| formula | space group | theory | computed band gap [eV] |
|---|---|---|---|
| MgIr6Si4 | P-6m2 | r2SCAN meta-GGA | 0.00 |
| NiGeSb | Pbca | r²SCAN+rVV10 | 0.00 |